Computed values

r2SCAN with HSE06 band edges predicts that a Se antisite on the Ga site in chalcopyrite CuGaSe$_{2}$ (space group No. 122) has a unpaired electrons (charge +1) of 0.00, a unpaired electrons (charge 0) of 1 and a unpaired electrons (charge -1) of 0.00.
r2SCAN+rVV10 with HSE06 band edges gives Sb on Al's site in Al2SbAs (space group P-4m2) an emission width at 300 K (hole capture at charge 0) of 0.23 eV.
r²SCAN predicts that the (110) surface of Tb4Fe3B6 (space group C2/m) (ending in half a plane of Tb over 2 B and Tb and, on the other side, ending in half a plane of Tb over Tb, 2 B and Fe) has a mean surface energy of 1.92 J/m² and a mean tensile surface stress averaged over directions of 1.9 N/m.
r²SCAN gives the ZnS (11$\bar{2}$0) surface (space group No. 156) (ZnS-terminated, with ZnS beneath, from the bulk band edges) an ionization potential of 6.32 eV. In experiments on ZnS (phase not stated), the ionisation energy is 7.5 eV.
DD-RSH-CAM predicts that a vacancy on the O sublattice in GaAl$_{7}$O$_{12}$ (space group No. 148) (Wyckoff position 18f (0.0, 0.16, 0.25)) (remark: further charges may be stable) has an emission width at 300 K (hole capture at charge +1) of 0.84 eV.
HSE gives a native Li interstitial in Li$_{8}$Nb$_{2}$O$_{9}$ (space group No. 2) (remark: further charges may be stable) a transition level above valence band (+1/0) of 4.49 eV and a transition level below conduction band (+1/0) of 0.45 eV.
r²SCAN predicts that a substitutionally disordered alloy of BaTi$_{x}$Sn$_{1-x}$O$_{3}$ (x = 0.619) (space group No. 221) has a volume of 13.4 Å³ per atom.
r2SCAN+U gives the Rb$_{2}$KFeF$_{6}$ (1 1 1) surface (space group No. 225) (terminated by a half layer of K, with Rb beneath) an outer atoms move out from slab middle (K) of 0.02 Å.
HSE predicts that the AsPO$_{4}$ (1 0 0) surface (space group No. 62) (terminated by O (out of PO), with P (out of PO) and 2 O beneath, from the bulk band edges) has an electron affinity of 3.87 eV.
r²SCAN gives the (110) surface of PrRh3B (space group Pm-3m) (ending in half a plane of Rh over PrRhB) an outer atoms move out from slab middle (Rh) of -0.25 Å.
HSE predicts that the Ba$_{4}$TiAs$_{4}$ (1 0 0) surface (space group No. 218) (terminated by 2 Ba, with 2 As (out of Ba$_{4}$As$_{2}$) and Ti beneath, from the bulk band edges) has an electron affinity of 1.05 eV.
r2SCAN+rVV10 with HSE06 band edges gives I substituting for Se (I_Se) in BiAl2Se4 (space group P4/nnc) a unpaired electrons (charge +1) of 0.00, a unpaired electrons (charge 0) of 1 and a unpaired electrons (charge -1) of 0.00.
r2SCAN+U predicts that the BaCrP$_{2}$O$_{7}$ (0 1 1) surface (space group No. 2) (O-terminated, with O and Ba beneath) has an outer atoms move out from slab middle (O) of -0.09 Å.
r²SCAN predicts that the Nb$_{3}$Au (1 1 0) surface (space group No. 223) (terminated by a half layer of Au, with Nb beneath) has an outer atoms move out from slab middle (Au) of -0.21 Å.
HSE gives a Mo antisite on the Lu site in orthorhombic Lu$_{2}$Mo$_{3}$O$_{12}$ a transition level above valence band (+1/0) of 3.21 eV and a transition level below conduction band (+1/0) of 2.28 eV.
HSE predicts that interstitial Ag diffusion in hexagonal BN (singly positive) (remark: this method missed its lab check) has a migration barrier (within the (0 0 1) plane) of 0.03 eV.